formula	space group	case	theory	remark	result	measured
Bi1 Ca1 Cu1	P6<sub>3</sub>/mmc, hexagonal	-	r2SCAN	-	hyperbolic bandwidth 0.00 eV; chroma √(a*² + b*²) 5; CIE 1976 lightness (L*) 80.3; CIELAB red–green component -4; b* (yellowness/blueness) 3; solar absorptance α<sub>s</sub> (flat surface) 52 %	-
Cd2 Mn3 O8	C2/m, monoclinic	-	Boltzmann equation in r2SCAN+U	-	off-diagonal share of the phonon thermal conductivity at 300 K in an r2SCAN+U BTE calculation 3.00 %; average phonon linewidth-to-frequency ratio at 300 K from the Boltzmann transport equation with r2SCAN+U 1.10 %	-
Cu3 Pt2	R-3m, rhombohedral	-	r2SCAN, from the optical spectrum	-	ħω_p (Drude) 7.02 eV	-
BiTh2N2	I4/mmm	-	r2SCAN	-	ρ 9.92 g cm⁻³; signed distance to the hull of all other phases (positive above) -168 meV/atom; cohesive energy 6.46 eV atom⁻¹; DOS(E<sub>F</sub>) 0.16 per eV per atom	density = 10.3 g/cm³ (U2N2Sb type, body-centered tetragonal, X-ray density)
Ga4 Mg7 Sr3	C2/m, monoclinic	-	phonons alone in r2SCAN, at 300 K	-	mean free path of conduction electrons at 300 K with the r2SCAN meta-GGA 6.5 nm	-
Co1 Cu1 Ge2 Ni1	P3m1, trigonal	-	r2SCAN	-	V/N 13.1 Å3/atom	-
K2NaCuF6	Fm-3m	-	HSE06	-	highest zone-centre vibrational wavenumber from HSE06, excluding the LO shift 529 cm-1; HSE06 integrated intensity of the strongest infrared band 954 km/mol per formula unit; total IR intensity per unit volume (HSE06) 12.13 km/mol per Å³; relative contribution of the most intense peak to the total infrared intensity at the HSE06 level 56 %; HSE06 frequency of the most intense IR mode 495 cm-1	-
Ca1 Cd4 Te5	I-4m2, tetragonal	temperature: 300	Boltzmann equation in the hybrid HSE06	-	orientationally averaged κ<sub>ph</sub> at T = 300 K from the BTE with HSE06 force constants 2.59 W/mK; lowest principal lattice thermal conductivity (LTC) at 300 K from an HSE06 phonon BTE calculation 1.41 W/mK; highest-to-lowest directional ratio of lattice thermal conductivity κ<sub>l</sub> at 300 K obtained by solving the BTE with HSE06 2.26; mean relative phonon linewidth at 300 K (BTE, HSE06) 2.19 %; proportion of lattice thermal conductivity due to interband phonon tunnelling at 300 K (Boltzmann transport, HSE06) 4.05 %	-
TiW3	Fm-3m	(211) surface	r2SCAN	-	E<sub>surf</sub> 3.37 J/m2	-
Ga1 Mo1 O4	I4<sub>1</sub>md, tetragonal	-	r2SCAN	without LO-TO splitting	highest phonon wavenumber at q = 0 (without LO–TO splitting) 837 cm-1	-
Ca2Ti3O8	C2/m	-	HSE06	-	BTE-calculated a-axis lattice thermal conductivity κ<sub>L</sub> at T = 300 K at the HSE06 level 3.03 W/mK; HSE06-BTE κ<sub>l</sub> ∥ b at 300 K 3.23 W/mK; c-axis lattice thermal conductivity at 300 K from the Boltzmann transport equation with HSE06 3.64 W/mK; mean free path above which phonons carry half of the heat at 300 K (Boltzmann transport, HSE06) 20.4 nm; average lattice thermal conductivity without isotope scattering at 300 K from the Boltzmann transport equation using HSE06 3.27 W/mK; τ<sub>4ph</sub>⁻¹/τ<sub>tot</sub>⁻¹ for heat-carrying phonons at T = 300 K (HSE06, Boltzmann equation) 20.5 %	-
Ce4N3F	Cmmm	(100) surface	r2SCAN	-	vacuum work function 2.79 eV	-